Q: What does DFT (r2SCAN) give for YRhBi (space group F-43m)?
A: The Y-4d N(EF) per eV per Y atom is 0.91, the Rh-4d N(EF) per eV per Rh atom is 0.97, the Bi-6s N(EF) per eV per Bi atom is 0.016 and the Bi-6p N(EF) per eV per Bi atom is 0.78.

Q: What does DFT (r2SCAN) give for MoFeRuZn (space group F-43m)?
A: The Mo-4d N(EF) per eV per Mo atom is 0.42, the Fe-3d N(EF) per eV per Fe atom is 1.39, the Ru-4d N(EF) per eV per Ru atom is 0.68 and the Zn-3d N(EF) per eV per Zn atom is 0.022.

Q: What does DFT (r2SCAN) give for YMgB (space group Cmcm)?
A: The Y-4d N(EF) per eV per Y atom is 0.88 and the B-2p N(EF) per eV per B atom is 0.27.

Task: estimate the DFT (r2SCAN) result for cubic Rh7Ti4Si6 (space group #229).
Answer: Ti-3d N(EF) per eV per Ti atom 0.80, Rh-4d N(EF) per eV per Rh atom 0.26 and Si-3p N(EF) per eV per Si atom 0.081